PET-OMat-S (machine-learned potential) gives W2Mo4RuIr in Pmmm, orthorhombic a Hill-averaged shear modulus G_H of 100.0 GPa, an E_Hill of 267.0 GPa, a Poisson's ratio (Hill) of 0.334, a polycrystalline P-wave velocity of 5.369 km/s, a shear sound speed (polycrystalline) of 2.678 km/s and a Debye temperature from elastic wave velocities of 358.4 K. HISS+SOC predicts that a (110) slab of cadmium stannate (Cd2SnO4) in C2/m, monoclinic (12.5 Å thick film) has a computed E_g^dir of 3.122 eV. PET-OMat-S+D3(BJ) (machine-learned potential) gives NbCoTe2 in P3m1, trigonal an elastic stiffness coefficient c44 of 16.00 GPa and a Poisson's ratio (Hill) of 0.304. r²SCAN+SOC gives lanthanum at the calcium position (site 2 of 3) in SrCa6Mg2 in P4/mmm, tetragonal (1 in every 24 substituted) an average DOS within approximately ±0.4 eV of the Fermi level of 1.059 states/eV per atom. r²SCAN+D3(BJ)-ATM gives SnTaO3(100) surface in C2, monoclinic (5.2 Å thick film) a γ_surf of 0.79 J/m^2. optB88-vdW predicts that the (001) surface of Sr2Au in Pnnm (4.5 Å film) has an average DOS within approximately ±0.2 eV of the Fermi level of 0.855 states/eV per atom. r2SCAN predicts that a neutral missing silver atom (site 2 of 5) in Ag12InAl3 in P4/mmm, tetragonal (32-atom supercell, referenced to the pure elements) has a defect formation energy of 0.85 eV. AM05 predicts that an atomically thin sheet of TaSnSSe3 (remark: doubtful) has a work function φ of 5.12 eV. BEEF-vdW predicts that a neutral interstitial helium atom in TiMoAuAl in Pmmm, orthorhombic (32-atom host supercell) has an average DOS within approximately ±0.4 eV of the Fermi level of 0.574 states/eV per atom. r2SCAN predicts that La4N2SSe2(010) surface in C2/m, monoclinic (6.0 Å thick film) has a γ_surf of 1.15 J/m^2. PBEsol predicts that Ni8Al(001) surface in I4/mmm, tetragonal (7.0 Å thick film) has a γ_surf of 2.63 J/m^2. PBEsol gives Mg substituting for In (site 3 of 3) in InAlP2 in Pm (1 in 6) a substitutional energy of 0.32 eV. vdW-DF3-opt2 gives YPdAuIn(110) surface in F-43m, cubic (4.8 Å thick film) (remark: doubtful) an average DOS within approximately ±0.2 eV of the Fermi level of 0.642 states/eV per atom. HSE06 gives NaAlSe2(110) surface in I-42d, tetragonal (9.4 Å thick film) a computed E_g^dir of 3.705 eV. PBEsol+DMFT gives CaMnFeSi2 in I-4m2, tetragonal a largest lasting magnetic moment of any d shell in the paramagnetic regime of 2.270 μB and a maximum short-time (τ = 0) d-shell moment of 2.785 μB. PBEsol gives W substituting for Ta in A15 Ta3Au in Pm-3n (1 in 24) an average DOS within approximately ±0.4 eV of the Fermi level of 1.095 states/eV per atom.